When ordered AlP0.5Sb0.5 (P-4m2, #115) (-2% uniaxial strain along [100]) is calculated with PBEsol on HSE06 bands + spin-orbit coupling, the electron mobility μe in the loading direction at T = 300 K is 570.6 cm²/Vs.